Computed values

[r2SCAN meta-GGA] molybdenum substituted for nickel at the coincidence interface of NiAl(110) and oxygen-terminated alpha-quartz SiO2(0001), substituting on the most open Ni site, one solute atom per 1.74 nm², matched at 15:8 surface cells, rotated by 30°, SiO2 strained by 2.9% and 0.8% (remark: not checked against measurements; an idealized interface, with no sites tried inside the SiO2; the partner has distorted): segregation energy from substitutional solution in the NiAl bulk (negative when the solute is bound) = 0.19 eV